Computed values

## gas-phase reaction HfI4 + cyclo[NHSiH2NHSiH2] → Hf(cyclo[NSiH2NHSiH2])I3 + HI, second reactant: a molecular model of a silazane ring of two Si; surface modeled: silicon nitride
ωB97M-V//ωB97X-D3(BJ) results
remark: not checked against measurements; a structure keeps a stray imaginary mode
ΔH_r(T = 298 K): 18.7 kJ mol⁻¹
molar Gibbs energy change on reaction at 100 °C and a pressure of 1 bar: 16.9 kJ mol⁻¹
molar Gibbs energy change on reaction at 200 °C and a pressure of 1 bar: 16.7 kJ mol⁻¹
molar Gibbs energy change on reaction at 300 °C and a pressure of 1 bar: 16.5 kJ mol⁻¹
molar Gibbs energy change on reaction at 400 °C and a pressure of 1 bar: 16.3 kJ mol⁻¹

## the gas-phase dissociative electron attachment e⁻ + AlH2(AsH3) → AlH(AsH3)⁻ (rearranged) + H
B2GP-PLYP-D3(BJ)//ωB97X-D3(BJ) results
remark: not checked against measurements
thermodynamic threshold (T = 0 K): 0.15 eV

## gas-phase reaction ZrMe4 + H2S → ZrMe3(SH) + CH4
transition-state theory on PBE0-D3(BJ) results
remark: not checked against measurements; the barrier from the reactants' complex may be much higher
log10 k_eff (s⁻¹) per molecule at 100 Pa co-reactant pressure and 200 °C: 1.7
log10 k_eff (s⁻¹) per molecule at 100 Pa co-reactant pressure and 300 °C: 2.0
log10 k_eff (s⁻¹) per molecule at 100 Pa co-reactant pressure and 400 °C: 2.2

## the gas-phase dissociative ionization e⁻ + RuI(CO)2 → Ru(CO)2 + I⁺ + 2 e⁻
B2GP-PLYP-D3(BJ)//ωB97X-D3(BJ) results
remark: not checked against measurements; includes a large, rough spin-orbit shift
thermodynamic threshold (T = 0 K): 12.94 eV

## bare molybdenum(110), inhibitor layer of butanal (bound by butanal → C4H7O* + ½ H2), lateral cell area 1.54 nm², 0.7 molecules per square nanometre
r2SCAN+rVV10 results
average C-Mo bond length to the surface: 2.44 Å
average O-Mo bond length to the surface: 2.16 Å
average total Bader charge of the largest chemisorbed fragment of a molecule: -1.06 e
supercell dipole moment change from the uninhibited surface, positive when the positive end points to the vacuum: 0.37 e Å

## interstitial Al in amorphous ZnSnO3, q = +3, cell-to-cell mean
r²SCAN results
remark: a learned potential made the glass
Bader charge of Al at the start of migration: 2.58 e
total spin magnetic moment at the initial NEB endpoint: 0 Bohr magnetons
distance between Al and the closest neighboring atom in the initial configuration for migration: 1.78 Å
strain energy of the glass in the initial state of migration: 5.44 eV

## adsorbate-free TiN(100), ordered monolayer of the phosphonic acid C12H27O3P (R-PO(OH)2 → RPO3H* + ½ H2, R = dodecyl), coverage 4.48 molecules nm⁻², 2 per surface cell
rev-vdW-DF2 results
remark: this kind of calculation missed its lab check; such tilts were far too large
mean polar angle of the tail axes w.r.t. the surface normal: 39.5 degrees

## isolated neutral V–Bi diatomic system, lowest-energy state found, with respect to the isolated atoms
scalar-relativistic LDA results
remark: not checked against measurements
pair potential V(r) at r = 0.3 Å: 10584.6 eV
pair potential V(r) at r = 0.35 Å: 7047.9 eV
pair potential V(r) at r = 0.4 Å: 4819.0 eV
pair potential V(r) at r = 0.45 Å: 3413.0 eV
pair potential V(r) at r = 0.5 Å: 2487.1 eV
pair potential V(r) at r = 0.6 Å: 1372.5 eV

## gas-phase dissociative ionization e⁻ + SiMeBr2 → SiMeBr + Br⁺ + 2 e⁻
ωB97M-V//ωB97X-D3(BJ) results
remark: not checked against measurements
thermodynamic threshold (T = 0 K): 14.19 eV

## m-zirconium oxide, substitutional aluminum impurity at the zirconium site, total magnetization (μB): 1 for q = 0, 0 for q = -1
DD-r2SCAN results
remark: the same atoms are lower as another defect; such values missed their lab check
effective vibrational quantum ħΩ at charge 0 along the generalized coordinate Q between charge states 0 and -1: 36 meV
E_rel (q = -1, from the q = 0 geometry): 1.49 eV
Huang–Rhys factor S for relaxation in charge state -1 from the geometry of charge state 0: 35
effective vibrational quantum ħΩ at charge -1 along the generalized coordinate Q between charge states 0 and -1: 38 meV
emission linewidth at 0 K for electron capture by the 0 charge state: 0.59 eV

## a-In–Ga–Zn–O with cation ratio In:Ga:Zn = 2:1:1, O atom (bonded to 1 In, 1 Ga and 1 Zn; 3.37 Å from the defect) at interstitial H (charge -1; as a hydroxyl; nearest metals In at 2.6 Å, In at 2.7 Å, Zn at 2.8 Å, Ga at 2.8 Å and Zn at 3.2 Å)
r²SCAN results
remark: such values missed their lab check; a learned potential made the glass; it may ionize in a larger cell; metals trap two of the electrons, and in HSE06 such forms are almost never as stable as charge +1
C_Q (e²qQ/h) of ¹⁷O: 4.90 MHz
electric field gradient asymmetry parameter: 0.59

## atomic H coadsorbed with 7.8 preadsorbed F atoms per nm² on Ir(111), surface cell area 1.03 nm²
r2SCAN+rVV10//rev-vdW-DF2 results
remark: the same calculation in rev-vdW-DF2 missed its lab check on clean surfaces
H2(g)-referenced formation energy: -0.57 eV
change in adsorption energy relative to the clean surface (positive = weaker binding): 0.05 eV

## a-In–Ga–Zn–O with cation ratio In:Ga:Zn = 4:1:1, O atom (bonded to 4 In at 2.13 to 2.29 Å) (the higher in coupling of 2 such), quenched, defect-free, sample ID 4
r2SCAN with semicore states results
remark: such values missed their lab check; a learned potential made the glass
C_Q (e²qQ/h) of ¹⁷O: 1.16 MHz

## a-In–Ga–Zn–O with cation ratio In:Ga:Zn = 4:2:3, O atom (neighbours Ga at 1.85 Å (which has 4 O), Zn at 1.91 Å (4 O), In at 2.14 Å (5 O)), quenched, defect-free, sample ID 3, 1 eV broadening applied, energy calibrant: measured ZnO peak
LAK with a full core hole on r2SCAN geometries results
remark: such values missed their lab check; a learned potential made the glass
O K-edge absorption threshold (taken at a cross-section of 0.25 Mb): 532.08 eV
O K-edge XAS centroid (528–548 eV): 538.47 eV
location of the 1st of 3 maxima in the O K-edge absorption cross-section: 534.0 eV
hν at the 2nd of 3 O K-edge absorption maxima: 537.3 eV
O K-edge absorption peak energy (3rd of 3 peaks): 540.5 eV

## clean silicon (001) surface with a 2×1 reconstruction, reaction SiHCl3(g) → SiCl3* + H* (dissociative adsorption; SiCl3 goes to the Ge atom and H to the Si atom) at neighbouring atoms of two dimers in one row (bare Si and bare Ge), 2.36 nm² surface cell
transition-state theory on r2SCAN+rVV10 results
remark: this method missed its lab check on barriers; the path was followed in a higher electronic state
decadic logarithm of the rate per available site in 1/s, from the gas phase over the barrier, at 1 Torr and 400 °C: 1.1
decadic logarithm of the rate per available site in 1/s, from the gas phase over the barrier, at 1 Torr and 600 °C: 1.2
decadic logarithm of the rate per available site in 1/s, from the gas phase over the barrier, at 1 Torr and 800 °C: 1.3
decadic logarithm of the rate per available site in 1/s, from the gas phase over the barrier, at 1 Torr and 1000 °C: 1.4
log10[k(400 °C)/s⁻¹], starting from the adsorbed state: 9.3
log10[k(600 °C)/s⁻¹], starting from the adsorbed state: 9.9

## the gas-phase ion-pair formation e⁻ + GaCl2(NSi2H6) → GaCl2⁻ + NSi2H6⁺ (rearranged) + e⁻
r2SCAN-D4//ωB97X-D3(BJ) results
remark: not checked against measurements
thermodynamic threshold (T = 0 K): 6.72 eV

## dried amorphous SiO2 with 1.4 × 10¹⁴ free OH/cm² and strained, exposed surface Si, reaction [C4H9S]* + Hf(NMe2)4 → NMe2* + [C4H9S]Hf(NMe2)3 (Hf(NMe2)4 = tetrakis(dimethylamido)hafnium) at a full inhibitor layer of butanethiol (bound by BuSH → C4H9S* + H*; 0.7 per nm²), 1.45 nm² supercell
r2SCAN+rVV10 results
remark: an unconfirmed saddle; one patch of a glass that a learned potential made; the slab has a lower form
Hf–S distance between the reacting atoms in the transition state: 2.75 Å
N–Si distance between the reacting atoms in the transition state: 2.83 Å
Hf–N distance between the reacting atoms in the transition state: 2.16 Å
S–Si distance between the reacting atoms in the transition state: 2.13 Å

## the reaction Mo((CH3)3CN)2(N(CH3)2)* → Mo((CH3)3CN)2* + N(CH3)2* on Mo/N-terminated β-Mo2N(001)
optB88-vdW//rev-vdW-DF2 results
remark: this method puts whole depositions too far uphill; the program warned about an electronic state
ΔE_rxn (species adsorbed separately): -0.06 eV

## formation of the ReO2Br⁺/O⁻ ion pair in electron collisions with free ReO3Br molecules
ωB97M-V//ωB97X-D3(BJ) results
remark: not checked against measurements
thermodynamic threshold (T = 0 K): 13.98 eV

## bond breaking in a free RhO molecule to give neutral Rh and O atoms
CCSD(T)//ωB97X-D3(BJ) results
remark: not checked against measurements; some of this molecule's thresholds have a large triples correction; a ground state's spin is unsure; an atom's spin-orbit lowering may be too small
D_0: 4.11 eV

## hydroxylated monoclinic HfO2(-111), with 2.3 terminal OH and 2.3 bridging OH per nm², surface Hf atom (bonded to 6 O, and to N of the adsorbate; 1.5 Å below the adsorbate-free surface's top heavy atom) beside the adsorbed product of the step O-H* + O-Hf(NEt2)3* → (O)2Hf(NEt2)2* + HNEt2 (earlier: Hf(NEt2)4 binds at O-H and loses NEt2 as HNEt2), coverage 0.76 per nm²
r2SCAN ΔSCF on r2SCAN+rVV10 geometries results
remark: its lab check passed, but had no case like this; its calibration, in a metal, may not carry over; the product may have lower forms; less sure for a transition metal in a compound
Hf 4f7/2 core-electron binding energy (CEBE) from the adsorbate-free substrate's vacuum level on a scale anchored to one measured line: 21.16 eV

## heavily selenium-doped InAs (F-43m, 1.1×10²¹ dopant atoms/cm³ on 6.25% of the arsenic sites), ordered neutral dopants, r2SCAN+rVV10 lattice parameters of the pristine host, spin-orbit coupling neglected
HSE06 on r2SCAN geometries results
remark: not checked against measurements
impurity scattering potential for electrons (rms matrix element times cell volume) at q = 1.03 Å⁻¹ and 1.19 eV from the conduction band edge: 42 eV Å³

## gas-phase dissociative electron attachment e⁻ + AlH2(NEt2) → AlH2 + NEt2⁻
r2SCAN-D4//ωB97X-D3(BJ) results
remark: not checked against measurements
thermodynamic threshold (T = 0 K): 3.10 eV

## Lu-Cd compound LuCd2 (P6/mmm, No. 191)
GGA-PBEsol results
remark: not checked against measurements; the phonons aren't converged; the lattice has imaginary phonons at 295 K in one or more functionals
ρλ along the a axis at constant λ: 13.4 ×10⁻¹⁶ Ω m²
ρλ along the c axis at constant λ: 7.29 ×10⁻¹⁶ Ω m²
directionally averaged resistivity–mean free path product, constant-λ approximation: 10.5 ×10⁻¹⁶ Ω m²

## bcc-Mo(110)/B1-ZrN(001)/bcc-Mo(110) trilayer with 4 atomic layers of ZrN, bottom-to-top order, 6:4:6 commensurate interface supercell (surface cells per layer), max. strain 2%, layer-to-layer twist of close-packed rows 11°, then 11°
LAK + Landauer transport results
remark: the same calculation in r2SCAN missed its lab check on sharp joins of pure metals; an idealized interface
specific resistance (resistance × area): 2.41 fΩ m²
mean reflection coefficient for electrons: 72.9 %
conductance per area from the Landauer formula: 0.3029 ×10¹⁵ S/m²

## sodium barium oxide NaBa2O (Cmme, No. 67), r2SCAN-relaxed structure, a < c < b
r2SCAN+SOC results
remark: without dispersion, so weakly bound layers or chains may lie too far apart
ρλ along the a axis at constant λ: 40.1 ×10⁻¹⁶ Ω m²
product of bulk resistivity and electron mean free path for current along b, with constant mean free path: 32.8 ×10⁻¹⁶ Ω m²
ρλ along the c axis at constant λ: 48.6 ×10⁻¹⁶ Ω m²
ρλ product (constant mean free path, from the direction-averaged conductivity): 39.4 ×10⁻¹⁶ Ω m²

## beta-Si3N4 (P63/m), Sb on Si's site, charge 0, spin 1/2, about Cs symmetry, nucleus: N with 2 Si at 1.67 to 1.70 Å and 1 Sb at 2.03 Å, 2.03 Å from the atom with the most spin, mean of 2 alike
HSE results
remark: this charge is never the stable one
a_iso(¹⁴N): 74.3 MHz
dipolar hyperfine coupling T of ¹⁴N (A∥ = A_iso + 2T): 11.2 MHz
¹⁴N quadrupole coupling constant e²qQ/h: -2.07 MHz
asymmetry parameter η: 0.43
site spin magnetisation (Voronoi-cell integration): 0.214 electrons
atomic s spin population ρ_s (PAW sphere): 0.026 electrons

## isolated neutral Sc–In diatomic system, lowest-energy state found, with respect to the isolated atoms
scalar-relativistic PBE0 results
remark: not checked against measurements
pair potential V(r) at r = 2.2 Å: 0.842 eV
pair potential V(r) at r = 2.4 Å: -0.351 eV
pair potential V(r) at r = 2.6 Å: -0.907 eV

## initially clean InP(110) with 6.1 adsorbed HBr molecules per nm², 1.47 nm² surface cell
r2SCAN+rVV10 results
remark: a rebuilt layer, which a real surface needn't reach; from a provisional projection
ICOHP_avg,before of retained In–P back bonds for surface In that ends up bonded to 1 added Br: -4.78 eV
post-modification mean ICOHP of surviving back bonds to P at surface In bonded to 1 added Br: -4.44 eV

## amorphous In-Zn oxide (In:Zn = 1:1), Zn atom (bonded to 4 O; 2.66 Å from the defect) at interstitial H (charge +1; as a hydroxyl; nearest metals Zn at 2.5 Å, Zn at 2.6 Å, Zn at 2.6 Å, Zn at 2.7 Å and Zn at 2.7 Å)
HSE06 on r2SCAN geometries results
remark: such values missed their lab check; a learned potential made the glass; the structure isn't a minimum in HSE06; includes a lasting rearrangement of the glass
⁶⁷Zn NQCC (C_Q): 31.3 MHz

## B2 LuMg
RPBE + Boltzmann transport with electron-phonon scattering results
remark: the same calculation in r2SCAN missed its lab check on Hall coefficients for a constant mean free path
ordinary low-field Hall coefficient R_H at 295 K (negative for electrons): -1.61 ×10⁻¹⁰ m³/C
phonon-limited μ_H(295 K): 7.9 cm2/V·s

## polar orthorhombic (space group No. 29) HfO2 co-substituted with La (6.25% of cation sites) and Sc (6.25% of cation sites) plus compensating O-site vacancies (3.12% of O sites), zero stress, one Hf28La2Sc2O62 special quasirandom structure (SQS)
r2SCAN+rVV10 results
calculated density: 9.800 g/cm^3
effective phonon frequency of the polar modes: 296 cm^-1